{"formula": "regular Si atom (as a self-trapping site) near the interface of amorphous HfO2 on amorphous SiO2", "case": "at a depth of 2.9 Å in amorphous SiO2 from interface 1, 4-fold coordinated by O", "xc": "r²SCAN", "remark": "one site in one model; one charge is only metastable; the same calculation in HSE06 missed its lab check", "ε(0/-1) − E_VBM, a-HfO2 [eV]": 5.36}